{"formula": "Hf2SnS4Se2", "sg": "Cm, monoclinic", "xc": "HSE06+D3(BJ)", "bulk modulus [GPa]": 41}